GGA-PBEsol gives an atomically thin sheet of ordered GeS0.5Se0.5 (+0.5% equibiaxial in-plane strain) an E_vac − E_CBM of 3.38 eV.

r²SCAN predicts that rutile vanadium(IV) oxide (P42/mnm) (biaxial ε∥ = +0.5%, (001) plane) (remark: doubtful) has a density of states N(E) averaged over approximately EF ± 0.2 eV of 0.840 states/eV per atom, an E_strain of 0.512 meV per atom and a mean in-plane normal stress in the tension-positive convention of 2.239 GPa.

PBE+D3(BJ) gives antimony sulfide iodide (SbSI) (Pnma) (under uniaxial strain of +0.75% in the [001] direction) a first-shell Sb bond distance (max.) of 2.686 Å and a mean ε_trans of -0.154 %.

PW91 gives 2H-SiC (P63mc) (started as wurtzite) (remark: doubtful: it includes the strain energy of another functional's geometry) a total energy with respect to the P63mc structure of 3.72 meV per atom.

GGA-PBEsol predicts that Nb4CN3 (Pmm2) (at 3 GPa) has a density of states N(E) averaged over approximately EF ± 0.2 eV of 0.386 states/eV per atom.

ADP (force field) predicts that α-zirconium has a c44 of 8.52 GPa, a Poisson's ratio (Hill) of 0.435, a speed of sound (longitudinal, polycrystalline) of 4.229 km s⁻¹, a transverse wave speed cT in a polycrystalline solid of 1.436 km s⁻¹ and a Debye temperature derived from elastic moduli of 170.6 K. As measured, Zr (P63/mmc) has a C44 of 33 GPa (hexagonal, single crystal), a Poisson's ratio of 0.33 (298 K, crystal bar), a longitudinal speed of sound of 4.65 km/s (polycrystal, 293 K), a transverse speed of sound of 2.261 km/s and a Debye temperature of 290 K (calorimetric, low-temperature limit).

PET-OMAD-S (machine-learned potential) predicts that B2 YAu (Pm-3m) has a speed of sound (longitudinal, polycrystalline) of 3.563 km s⁻¹, a transverse wave speed cT in a polycrystalline solid of 1.799 km s⁻¹ and a Debye temperature derived from elastic moduli of 213.3 K.

GGA-PBE predicts that InPO3 (R32) has an E_f of -0.95 eV per atom.

GGA-PBEsol predicts that NbTiCN (R3m) (sheared by +3.38% between the [1-100] and [0001] axes) has a density of states N(E) averaged over approximately EF ± 0.2 eV of 0.352 states/eV per atom.

revPBE predicts that RhCo (Cmcm) (remark: not the ground state) has a density of states N(E) averaged over approximately EF ± 0.2 eV of 1.387 states/eV per atom, a Fermi velocity averaged over the Fermi surface of 2.198 10⁵ m/s, a spin polarization near EF of 7.94 % and a highest spin moment of any atom of 1.825 μ_B.

GGA-PBEsol gives Hf3ZrO8 (P-42m) (-0.5% biaxial strain in the (001) plane) a unit-cell edge length a of 5.011 Å, a c lattice constant of 5.154 Å, a D_calc of 9.685 g/cc, a mean distance to the closest neighbouring atom of 2.052 Å, a first-shell O bond distance (max.) of 2.077 Å and a strain perpendicular to the (001) plane of 0.221 %.

GGA-PBE predicts that ordered Sc0.5In0.5N (R-3m) has a cell volume per atom of 12.3 A^3/atom.